Al5InSb6 (P31m); DFT-PBEsol; ρ_calc 4.527 g cm⁻³; average distance from each atom to its closest neighbor 2.674 Å; a 7.586 Å; unit-cell edge length c 7.214 Å; average Sb-site bond length (4 nearest neighbors) 2.691 Å